Computed values

PBEsol, on the structure from r2SCANh, of the electrons alone, at long wavelengths gives rock-salt SrO (Fm-3m) a refractive index n (PBEsol) of 1.965 and a birefringence Δn calculated with PBEsol of 0.000. When it is measured, the refractive index is 1.87 (average index). r²SCAN predicts that CuAg2AsS4 (I-4) (remark: without LO-TO splitting) has a top zone-centre optical mode of 350 cm^-1. Boltzmann equation in r2SCAN+rVV10 gives zinc-blende GaSb a r2SCAN Boltzmann-transport lattice thermal conductivity anisotropy (highest/lowest direction) at room temperature of 1.00, a lowest principal lattice thermal conductivity at room temperature from the phonon Boltzmann equation with r2SCAN force constants of 37.93 W/m·K, a mode-averaged phonon linewidth normalized by frequency at room temperature in r2SCAN with van der Waals corrections of 0.5 % and an average κ_L at room temperature (BTE, r2SCAN) of 37.93 W/m·K. When it is measured, the thermal conductivity is 0.33 W/(cm K) (zincblende). r²SCAN predicts that NdBa2SbO6 (R-3) has a volumetric mass density of 6.68 g cm⁻³ and an energy relative to the most stable decomposition products of -89 meV atom⁻¹. r²SCAN predicts that GaFe3Ta2 (P63/mmc) has a compression modulus of 188 GPa. Boltzmann transport at a constant relaxation time (r2SCAN's bands fitted to HSE06's, with spin-orbit coupling) gives Ga4CdSb4S (R3m) (temperature: 900, bands: hse06, doping: 19) a CRTA Seebeck coefficient α at 900 K for 10¹⁹ cm⁻³ electron doping of -188 μV/K, a transport effective mass at an electron density of 10¹⁹ cm⁻³ and 900 K of 0.15 m_e, a Fermi surface complexity factor at an electron concentration of 10¹⁹ cm⁻³ and 900 K of 0.8, a maximum n-type power factor at 900 K (τ = 10 fs) of 36.5 μW/(cm K²), a doping-optimised n-type power factor along the most favourable axis at 900 K for a 10 fs scattering time of 42.3 μW/(cm K²) and an n-type PF_best/PF_worst at 900 K and the optimal doping for the best axis of 1.7. r²SCAN gives CaMg2Ga2Sn2 (Immm) an elastic shear modulus of 24 GPa and a Young's modulus (Y) of 62 GPa. Boltzmann equation in r2SCAN+rVV10 gives ZnMgCaAs2 (P3m1) (temperature: 300) a r²SCAN+rVV10 κ_l,avg at room temperature of 4.81 W/m·K, a lowest principal lattice thermal conductivity at room temperature from the phonon Boltzmann equation with r2SCAN force constants of 3.74 W/m·K, a r2SCAN Boltzmann-transport lattice thermal conductivity anisotropy (highest/lowest direction) at room temperature of 1.43, a ⟨Γ/ω⟩ (phonon BTE, r2SCAN, 300 K) of 1.17 % and a proportion of κ_L due to wave-like phonon tunnelling at room temperature (Boltzmann equation, r2SCAN) of 2.10 %.